Calculated properties

Task: estimate the rev-vdW-DF2 result for YAgAu<sub>2</sub> (I4/mmm) (remark: doubtful: it includes the strain energy of another functional's geometry).
Answer: ΔE<sub>f</sub> -0.64 eV atom⁻¹

Q: What does r2SCAN give for EuTi<sub>2</sub>Ir<sub>2</sub> (I4/mmm)?
A: The ΔE<sub>f</sub> is -0.82 eV atom⁻¹.

Task: estimate the r²SCAN+rVV10 result for Zr<sub>2</sub>N<sub>2</sub>Se (P-3m1) (remark: doubtful: it includes the strain energy of another functional's geometry).
Answer: ΔE<sub>f</sub> -1.97 eV atom⁻¹

Task: estimate the r2SCAN result for HgZn3Te3S (Cm).
Answer: ΔE<sub>f</sub> -0.49 eV atom⁻¹

Task: estimate the r²SCAN+rVV10 result for ScAgCuMg (F-43m).
Answer: ΔE<sub>f</sub> -0.21 eV atom⁻¹

Q: What does HSE06 give for Zr<sub>6</sub>C<sub>2</sub>O (P-31m)?
A: The ΔE<sub>f</sub> is -1.10 eV atom⁻¹.

Task: estimate the BEEF-vdW result for Sn<sub>4</sub>Si<sub>3</sub>Ge (Cm) (remark: doubtful: it includes the strain energy of another functional's geometry).
Answer: ΔE<sub>f</sub> 0.14 eV atom⁻¹

Task: estimate the PBEsol result for SrHfPd<sub>2</sub>Al (I-4m2).
Answer: ΔE<sub>f</sub> -0.57 eV atom⁻¹

Task: estimate the PET-OMAD-S (machine-learned potential) result for Ga4AlAsBi4 (R3m).
Answer: ΔE<sub>f</sub> 0.03 eV atom⁻¹

Task: estimate the PBEsol result for Na<sub>3</sub>Nb<sub>2</sub>BiO<sub>9</sub> (P-3m1).
Answer: ΔE<sub>f</sub> -2.04 eV atom⁻¹

Task: estimate the PBEsol result for La3Zn2Al (P4/mmm).
Answer: ΔE<sub>f</sub> -0.29 eV atom⁻¹

Task: estimate the HSE06 result for Ru<sub>3</sub>PtAl<sub>4</sub> (Pmmm).
Answer: ΔE<sub>f</sub> -1.03 eV atom⁻¹